Calculated properties

Compound  Case  Functional  Remark  Quadrupole coupling C_Q of ⁷¹Ga [MHz]  Field-gradient asymmetry η
a-InGaZnO (In:Ga:Zn = 1:3:2)  Ga atom (neighbours O at 1.85, 1.95, 2.05 and 2.07 Å; H at 1.55 Å; nearest metal Ga at 3.06 Å; 1.55 Å from the defect) at interstitial H (charge -1; as H on metal; nearest metals Ga at 1.5 Å, Zn at 2.6 Å, Ga at 3.0 Å, Ga at 3.0 Å and Ga at 3.1 Å)  LAK on r2SCAN geometries  such values missed their lab check; a learned potential made the glass; usually not the lowest form at this charge  -40.1  0.28